At the DFT-r2SCAN level, EuPtAgGe2 in I-4m2 (remark: not the ground state) shows a formation energy of -0.60 eV per atom.